* clean C54-TiSi2(001), surface Ti atom (bonded to 8 Si, and to F of the adsorbate; level with the adsorbate-free surface's top heavy atom) beside intact adsorbed SiF2, adsorbed at a surface density of 0.64 × 10¹⁴ per cm²: r2SCAN on r2SCAN+rVV10 geometries (remark: the thin slab distorts; the surface is metastable, as it has a lower form; a bond of the surface opens) Bader charge of Ti (ground state) 1.33 e, Bader charge of Ti (with the core hole, counting its charge) 0.93 e